Simulation summary

* PSG with a 1:8 P:Si atomic ratio (modeled as Si32P4O74), one He atom, single-cell bottleneck in a ring containing 9 silicon, 1 phosphorus and 10 oxygen atoms, center-to-nearest-atom distance 2.21 Å in the pristine glass, closest approach 2.41 Å between He and O: r2SCAN on r2SCAN+rVV10 geometries (remark: not checked against measurements; the glass is a bond-switching model) permeation activation energy E_P (maximum along the most favorable pathway through the glass, measured from the free gas) 0.22 eV, diffusion barrier (highest point on the lowest-barrier path through the glass, relative to the lowest-energy site) 0.23 eV
* metal-ferroelectric-metal stack of (001)-oriented P4mm PbTiO3 and Pt(001) electrodes at zero bias, 17 cation planes thick, ending in PbO, fcc Pt strained to fit the film, abrupt single-domain model, with Ca in place of all the outermost cations at its top interface: r2SCAN+rVV10 (remark: not checked against measurements; carriers spilled into the film in r2SCAN+rVV10, so barriers and fields reflect a pinned band edge, not the interface) interface-averaged electron Schottky barrier in the up-polarized state minus that in the down-polarized state -0.96 eV, top-electrode voltage needed to cancel the built-in energy bias between the two polarities, to first order -0.62 V
* Si, H interstitial (H_i), q = -1, n_def = 1 × 10²⁰ cm⁻³, no scattering by free carriers: HSE06 (partly with r2SCAN force constants) + T-matrix and Boltzmann transport (remark: the same calculation in r2SCAN missed its lab check on dopants that give free carriers; from a small supercell, whose images affect the defect strongly) drop in κ_lat at T = 300 K 25 %, added lattice thermal resistivity Δ(1/κ_L) at 300 K 2.0 m K/kW
* beta-Si3N4, vacancy–Mg complex (V_N–Mg_Si), charge 0, spin 1/2, on the N site with 3 Si at a mean 1.73 Å, about Cs symmetry, nucleus: N with 3 Si at 1.69 to 1.75 Å, 1.69 Å from the atom with the most spin: PBEsol on HSE06 geometries (remark: this charge is never the stable one) ¹⁴N isotropic hyperfine coupling constant 16.2 MHz, ¹⁴N dipolar HFCC A_dip (A∥ = A_iso + 2A_dip) 3.17 MHz, ¹⁴N NQCC -1.87 MHz, site spin magnetisation (Voronoi-cell integration) 0.066 electrons
* Ru(0001) with 1.0 Cl per nm² on its terrace, etch step *RuCl + *Cl → RuCl2(g) (the Ru is an adatom, and takes Cl from the terrace), 1.01 nm² cell: RPBE//r2SCAN+rVV10 (remark: not checked against measurements; a higher saddle may lie on the way; the open-shell product is less sure) largest cumulative energy rise from any state to a later one on the reaction and desorption pathway 3.94 eV
* AlCpI2 adsorbed on Al-terminated Al3Ti(110): detailed balance with unit sticking on r2SCAN+rVV10//rev-vdW-DF2 (remark: the same calculation in rev-vdW-DF2 missed its lab check on binding energies; some starts fell apart, so it may be short-lived) log10 of the thermal desorption rate constant k_des in s⁻¹ at 200 °C -6.7, log10 of the thermal desorption rate constant k_des in s⁻¹ at 300 °C -2.5, log10 of the thermal desorption rate constant k_des in s⁻¹ at 400 °C 0.5
* amorphous In-Ga-Zn oxide (In:Ga:Zn = 4:2:3), In atom (neighbours O at 2.11, 2.17, 2.19, 2.26 and 2.35 Å; H at 1.83 Å; nearest metal In at 3.03 Å; 1.83 Å from the defect) at an O vacancy holding one H (charge +1; as H on metal; the missing O was bonded to 3 In; nearest metals In at 2.0 Å, In at 2.5 Å, Zn at 2.8 Å, In at 2.9 Å and In at 3.3 Å): r2SCAN ΔSCF (remark: not checked against measurements; a learned potential made the glass; without the cell's charged background, about 0.2 eV higher per unit of positive charge) In 3d BE shift vs. mean In BE of the defect-free film -0.27 eV
* the gas-phase dissociative electron attachment e⁻ + GaCl(NEtMe) → GaCl⁻ + NEtMe: B2GP-PLYP-D3(BJ)//ωB97X-D3(BJ) (remark: not checked against measurements) thermochemical threshold E_th(0 K) 0.74 eV
* amorphous InGaZnO4 (cooled at 270 K/ps), 96 O atoms, defect-free, quenched sample 8: HSE06 on r2SCAN geometries (remark: such values missed their lab check; a learned potential made the glass) all-site mean magnitude of C_Q (e²qQ/h) for ¹⁷O 3.94 MHz, mean absolute ¹⁷O C_Q of the 53 OM3 sites (M = metal) 4.81 MHz, mean absolute ¹⁷O C_Q of the 42 OM4 sites (M = metal) 2.84 MHz
* c-C(CF3)CHC(CF3)OSiHO/Rh(111): RPBE//rev-vdW-DF2 (remark: the same calculation in rev-vdW-DF2 missed its lab check) formation energy with respect to gaseous HF, CH4, H2O, SiH4 and H2 9.76 eV
* HF-assisted Si(NHSiH3)2F-NHSiH3 + H2O reaction (aqueous Si–N cleavage, silicon nitride cluster model), 3 additional explicit water molecules, 1 M etchant, associative pathway, not the lowest path found: ωB97M-V/SMD//B3LYP-D4 (remark: this method missed its lab check; ωB97M-V's Si-N barriers are far below those from measured etch rates) Gibbs free energy barrier at 25 °C (largest rise from the reactants or any preceding minimum) 68.3 kJ mol⁻¹
* hydroxylated monoclinic HfO2(-111) surface (2.3 terminal OH/nm², 2.3 bridging OH/nm²), C atom (in C2F3O2; bonded to 3 F and C) of reacted CF3COOH (split into C2F3O2 (on Hf) and H (on O)), θ = 0.76 nm⁻²: PBEsol ΔSCF on r2SCAN+rVV10 geometries (remark: its lab check passed, but had no case like this; other products may be lower) C 1s XPS peak position on a binding-energy scale zeroed at the adsorbate-free surface's vacuum level and calibrated with one measured line 297.45 eV
* W2N (space group I41/amd, tetragonal), random substitution of tungsten by aluminum, 5% of W sites, equivalent to 3.1 per 100 total lattice sites: PBEsol d_min(Al–Al) 2.79 Å, shortest Al–N distance 1.96 Å, shortest Al–W distance 2.64 Å, d_min(N–N) 2.76 Å, shortest N–W distance 2.05 Å, d_min(W–W) 2.61 Å
* Li single atom on defective free-standing 1H-MoS2 monolayer with a seven-atom vacancy (1 Mo + its 6 S neighbours), initial adsorption site, periodic layer of 74 atoms per supercell: r2SCAN+rVV10 HOMO level, with the atom-side vacuum level as zero -5.75 eV, E_LUMO − E_vac (atom side) -5.37 eV
* amorphous In-Zn mixed oxide with a molar In-to-Zn ratio of 1:2, O atom (neighbours Zn at 1.93 Å (which has 5 O), Zn at 2.00 Å (4 O), Zn at 2.03 Å (4 O), In at 2.18 Å (4 O); 3.02 Å from the defect) at an O vacancy (charge +1; the missing O was bonded to 1 In and 2 Zn; nearest metals Zn at 1.9 Å, In at 2.0 Å, Zn at 2.9 Å, Zn at 3.3 Å and Zn at 3.4 Å): r²SCAN (remark: a learned potential made the glass; it may ionize in a larger cell; this form is never the stable one in HSE06) s-projected atomic spin population (PAW sphere) 0.007 electrons, p contribution to the atom's net spin in its projector augmented-wave (PAW) sphere 0.065 electrons
* molybdenite (MoS2) (space group P63/mmc, hexagonal), I atom occupying a S lattice site (I_S), chemical potentials referenced to the elemental phases: r2SCAN+rVV10 with HSE06 band edges (remark: not converged with the cell's size; not checked against measurements) midgap formation energy 2.26 eV, lowest-formation-energy charge state at midgap 1 e
* NH3-assisted hydrolysis of the Si–O bond in the SiO2 cluster model Si(OSiH3)F2-OSiH3 in aqueous solution, with 3 extra explicit water molecules and 1 M etchant, via an associative route: ωB97M-V/SMD//B3LYP-D4 (remark: this method missed its lab check) Gibbs free energy barrier at 25 °C (largest rise from the reactants or any preceding minimum) 58.9 kJ mol⁻¹, log10 of the pseudo-first-order Eyring rate constant per bond in s⁻¹ at 25 °C and 1 mol/L etchant 2.5, log_10 of the second-order transition-state theory rate constant per bond in M⁻¹ s⁻¹ (25 °C, dilute limit) 5.3
* AlSb (space group F-43m), Si on Al's site, charge +1, no free-carrier scattering, 1e20 defects/cm³, 300 K, relaxation-time approximation: r2SCAN + T-matrix and Boltzmann transport (remark: this method missed its lab check on dopants that give free carriers; the defect's scattering is probably a little low) phonon frequency at 50% thermal conductivity accumulation 1.6 THz, phonon mean free path Λ corresponding to a normalized cumulative thermal conductivity of 50% 310 nm
* Heusler ScNi2Ga: r²SCAN (remark: not checked against measurements) total Fermi surface area, summed over both spins 35.1 Å⁻², mean Fermi velocity v_F 5.16 ×10⁵ m/s, density of states at the Fermi level 0.577 states/(eV atom)
* polar orthorhombic (Pca21) Hf0.5Zr0.5O2 with B on 6.25% of the cation sites and compensating vacancies on 1.56% of the O sites, stress-free, one quasi-random Hf15Zr15B2O63 cell: r2SCAN+rVV10 (remark: not checked against measurements; uncertain, as one strain is very soft) Hill bulk modulus, B_H 200 GPa, G_VRH 92 GPa
* N at the Σ5 (001) twist grain boundary in bcc Mo, one solute atom per 0.99 nm²: RPBE (remark: the same calculation in r2SCAN missed its lab check) segregation energy from interstitial solution in bulk molybdenum to the energetically most favourable site (negative if bound) -2.43 eV
* gaseous GeMeI2, name: diiodo(methyl)germanium: binary-encounter-Bethe (BEB) theory on Hartree-Fock orbitals with an ωB97M-V threshold (remark: not checked against measurements) total electron-impact ionization cross section at 70 eV 16.5 Å², total electron-impact ionization cross section at 100 eV 15.1 Å², total electron-impact ionization cross section at 200 eV 11.0 Å², total electron-impact ionization cross section at 500 eV 6.07 Å², total electron-impact ionization cross section at 1000 eV 3.58 Å²
* α-cristobalite SiO2(101) with 4.9 single silanols per nm², band of the O-H stretch of OH bonded to Hf and Si (one mode per cell) at the reacting site before the step Hf-O-H* + HfCl4 → Hf-O-HfCl3* + HCl (earlier: HfCl4 binds at O-H and loses Cl as HCl, then H2O replaces the grafted group's Cl with OH, releasing HCl (three times)), 1.6 nm² cell: rev-vdW-DF2 average length of the stretching bonds 0.979 Å
* B-substituted wurtzite AlN (4.17% cation-site substitution), (0001) film, +3% biaxial strain, Al46B2N48 SQS cell, homogeneous polarization switching via the h-BN-like structure: PBEsol (remark: the same calculation in r2SCAN+rVV10 missed its lab check; real films switch at far lower fields) ideal coercive field from the steepest point of the switching energy profile, forward 22.9 MV/cm, theoretical intrinsic coercivity from the steepest slope of the polarization-reversal path, backward 22.9 MV/cm
* bare Al(111) following iodine adsorption, 3.6 × 10¹⁴ cm⁻² I added, reaction HI(g) → I(surface) + 1/2 H2(g), in-plane supercell area: 0.83 nm2: rev-vdW-DF2//r2SCAN+rVV10 (remark: r2SCAN+rVV10 missed its lab check) integral reaction energy at this coverage, averaged from zero coverage -1.39 eV
* the gas-phase ion-pair formation e⁻ + GaOF → GaO⁺ + F⁻ + e⁻: B2GP-PLYP-D3(BJ)//ωB97X-D3(BJ) (remark: not checked against measurements) thermochemical threshold E_th(0 K) 11.36 eV
* t-phase ZrO2 (P42/nmc) doped with 12.5% Nb (cation-site basis) and 6.25% N (anion-site basis), fully relaxed, single Zr28Nb4O60N4 SQS: r²SCAN (remark: not checked against measurements) min(a_pc, b_pc, c_pc) 5.087 Å, intermediate pseudocubic lattice parameter 5.093 Å, longest cell edge in the pseudocubic setting 5.243 Å
* gas-phase reaction [GaMe2(NEt2)]2 → 2 GaMe2(NEt2): a collision-limit estimate on ωB97M(2)//PBE0-D3(BJ) (remark: not checked against measurements) log10 of the upper-bound first-order rate constant (s⁻¹) in the high-pressure limit at 200 °C 0.7, log10 of the upper-bound first-order rate constant (s⁻¹) in the high-pressure limit at 300 °C 4.1, log10 of the upper-bound first-order rate constant (s⁻¹) in the high-pressure limit at 400 °C 6.5
* the aqueous cleavage of the Ge-H bond of GeH(SiH3)(OH)-H (a cluster model of SiGe) by HF, 3 further explicit waters, etchant at 1 mol/L, an alternative to the lowest path found, direct path with no adduct: r2SCAN-D4/SMD//B3LYP-D4 (remark: this method missed its lab check; ωB97M-V's barriers for Ge and SiGe are far above those from measured etch rates) Gibbs free energy barrier at 25 °C (largest rise from the reactants or any preceding minimum) 104.6 kJ mol⁻¹
* substitutional Cl at the O site in a-InGaZnO with In:Ga:Zn = 1:1:4, O site, originally CN = 3 with r(O–Ga) = 1.85, 1.85 Å and r(O–Zn) = 1.92 Å: HSE06 (relaxed in HSE06) (remark: a learned potential made the glass; not checked against measurements; one site in one model; includes a lasting rearrangement of the glass) transition level ε(+1/-1) measured down from the CBM -0.66 eV
* TaN (space group Fm-3m, cubic), stretched along [111], otherwise unconstrained: r²SCAN (remark: in r2SCAN the structure is unstable, or nearly so, even before it's strained) elastic strain energy per atom under a tensile strain of 1% 0.4 meV atom⁻¹, elastic strain energy per atom under a tensile strain of 2.5% 2.5 meV atom⁻¹, elastic strain energy per atom under a tensile strain of 5% 10.1 meV atom⁻¹, elastic strain energy per atom under a tensile strain of 7.5% 23.1 meV atom⁻¹, elastic strain energy per atom under a tensile strain of 10% 39.9 meV atom⁻¹, elastic strain energy per atom under a tensile strain of 12.5% 59.2 meV atom⁻¹
* vapor-phase SnCl4(NH3) splitting into neutral SnCl4 and NH3 fragments: r2SCAN-D4//ωB97X-D3(BJ) (remark: not checked against measurements) BDE(0 K) 0.66 eV